FeMo2 (P-3m1), P-3m1 order with 67% unlike pairs
functional: EAM (force field)
ΔE relative to the P3̄m1 ordered structure (50% unlike pairs): -39.77 meV per atom